Calculated properties

* reaction IrH(PF3)4(g) + SiH2Cl2(g) → IrSi(s) + 4 PF3(g) + 1/2 H2(g) + 2 HCl(g): optB88-vdW//rev-vdW-DF2 (remark: this method missed its lab check, putting depositions too far uphill) ZPE-uncorrected reaction energy (electronic energies only) 2.23 eV, Δ<sub>r</sub>G at 200 °C, p<sub>i</sub> = 1 bar for every gas -1.25 eV, Δ<sub>r</sub>G at 300 °C, p<sub>i</sub> = 1 bar for every gas -1.91 eV, Δ<sub>r</sub>G at 400 °C, p<sub>i</sub> = 1 bar for every gas -2.56 eV